With r2SCAN+rVV10, we obtain for MgAgBi in #216 (remark: metallic, and in good metals electrons carry most of the heat) a B/G ratio of 3.25, a longitudinal sound velocity of 3.33 km/s, a shear wave velocity of 1.55 km/s, an average elastic wave velocity vm of 1.75 km/s, a Debye temperature TD of 180 K and a κL,min of 0.43 W/(m K).

Calculations on Mg2Pd8Ga in #12 with r²SCAN yield a formation energy of -0.49 eV per atom.